First-principles data

rhombohedral Ba3Ag3Sb2As (#155); hybrid DFT (HSE06); computed VBM–CBM gap: 0.5 eV